Computed values

Q: What does r2SCAN+D3(BJ) give for Cl₄KRbRuS₂ (#119) (remark: doubtful)?
A: The average high-frequency dielectric constant is 6.916 and the long-wavelength refractive index n∞ averaged over polarisation directions is 2.630.

Task: estimate the DFT (PBEsol) result for CNV₄ (#12) (remark: without LO-TO splitting).
Answer: ω_max(Γ) 744 1/cm

Task: estimate the GFN1-xTB (tight binding) result for 1T-NbS₂ (#164) (remark: doubtful: it relaxed to a cell whose proportions differ from the given one's by over 8%).
Answer: atomic volume 15 Å^3/atom

Task: estimate the hybrid DFT (HSE06) result for Ti2CuZn (Cmmm).
Answer: atomic volume 15 Å^3/atom

Q: What does MACE-MPA-0 (machine-learned potential) give for LaNiGa5 (P4/mmm) (remark: without LO-TO splitting)?
A: The ω_max(Γ) is 215 1/cm.

Q: What does DD-r2SCANH give for Cs2LiAuF6 (I4/mmm) (+6.75% shear strain between [110] and [001])?
A: The calculated VBM–CBM gap is 6.2 eV.

Task: estimate the hybrid DFT (HSE06) result for RuPb2 (I4/mcm) (at 4.5 GPa).
Answer: lowest optical phonon frequency at Γ (imaginary shown as negative) 67.61 1/cm

Task: estimate the hybrid DFT (HSE06) result for Ba₃Nb₂O₉Sr (#164) (+3% strain along the [112̄0] axis, no transverse cell relaxation).
Answer: calculated smallest direct gap 4.386 eV

Task: estimate the DFT (r2SCAN) result for ZrGaAl2 (I4/mmm) (at 20 GPa).
Answer: atomic volume 15 Å^3/atom

Task: estimate the DFT (r2SCAN) result for thortveitite (Sc2Si2O7) (C2/m) (+3% biaxial strain in the (100) plane) (remark: doubtful: two programs disagree under PBEsol).
Answer: strain-induced change in total energy 17.09 meV/atom

Q: What does DFT (LDA) give for NiAs-type MgTe (#194) (applied [11̄00]–[112̄0] shear of +3%)?
A: The lowest optical phonon frequency at Γ (imaginary shown as negative) is 95.29 1/cm, the average high-frequency dielectric constant is 9.113 and the long-wavelength refractive index n∞ averaged over polarisation directions is 3.019.

Task: estimate the DFT (PBEsol) result for Co₂InMn (#225).
Answer: C12 157.8 GPa, C44 112.0 GPa, maximum atom-resolved spin moment 2.886 Bohr magnetons, VRH Poisson's ratio 0.327, isotropic aggregate VP 5.425 km/s and transverse wave speed cT in a polycrystalline solid 2.749 km/s

Q: What does DFT (LDA) give for IInSe (#12) (remark: doubtful: it relaxed to a cell whose proportions differ from the given one's by over 8%)?
A: The effective mass of electrons is 0.14 m_e.

Task: estimate the DFT (PBEsol) result for Mg7Se3Te4 (R3m).
Answer: lowest optical phonon frequency at Γ (imaginary shown as negative) 20.22 1/cm

Q: What does hybrid DFT (HSE06) give for AlBCu₂Se₄ (#82) (+3% strain applied along the [001] axis)?
A: The average strain perpendicular to the loading direction is -1.081 %.

Q: What does WC give for Ag₂RuSc₃ (#123) (lattice fixed to that of Sc₃RuPt₂)?
A: The electronic DOS in a window of about ±0.2 eV centered on the Fermi energy is 0.631 states/eV per atom.

Q: What does optPBE-vdW give for Cu₂HfSe₃ (#11) (remark: doubtful: it includes the strain energy of another functional's geometry)?
A: The ΔHf is -0.7 eV per atom.

Q: What does hybrid DFT (HSE06) give for InN₃Sc₂ (#71) ((010) in-plane biaxial strain of -0.8%)?
A: The calculated VBM–CBM gap is 2.3 eV.

Q: What does DFT (r2SCAN) give for LaSr (#187) (lattice fixed to that of CaLa)?
A: The calculated VBM–CBM gap is 0.0 eV.

Q: What does DFT (LDA) give for BeCd₂Te₃ (#9)?
A: The calculated VBM–CBM gap is 1.4 eV.

Task: estimate the HSE06+BSE result for β-Ga₂O₃.
Answer: refractive index at 589 nm including excitonic effects 1.977
Experimentally, it has a refractive index of 1.93.

Task: estimate the PET-OMat-S (machine-learned potential) result for ordered GaAs₀.₅Sb₀.₅ (#8) (+1.5% strain applied along the [100] axis).
Answer: atomic volume 27 Å^3/atom

Task: estimate the revM06 result for Sn2SiGe5 (Cm) (+1% biaxial strain in the (001) plane).
Answer: calculated VBM–CBM gap 1.5 eV

Task: estimate the hybrid DFT (HSE06) result for Ga2AlAs3 (P3m1).
Answer: calculated smallest direct gap 1.475 eV

Q: What does DFT (r2SCAN) give for HfO₈SiSn₂ (#44)?
A: The effective mass of electrons is 0.31 m_e.

Task: estimate the DFT (r2SCAN) result for ordered Ta₀.₅Nb₀.₅Mo (#225).
Answer: ΔHf -0.2 eV per atom

Task: estimate the PBE0 result for Ga2CS (P-4m2).
Answer: calculated VBM–CBM gap 1.8 eV

Task: estimate the WC result for La₆PSbSe₄ (#12) (remark: doubtful: it includes the strain energy of another functional's geometry).
Answer: ΔHf -1.9 eV per atom

Q: What does DFT (r2SCAN) give for AlLi₂O₄Y (#121)?
A: The calculated smallest direct gap is 6.058 eV.

Q: What does DFT (r2SCAN) give for AgAsCuO₄ (#82) (applied [100]–[001] shear of +4.5%)?
A: The total magnetic moment per atom is 0.1 Bohr magnetons per atom.

Task: estimate the r2SCAN+SOC result for BiCsN (#12).
Answer: ΔHf -0.3 eV per atom

Task: estimate the DFT (PBEsol) result for AuF₆Zr (#2).
Answer: electronic DOS in a window of about ±0.2 eV centered on the Fermi energy 0.549 states/eV per atom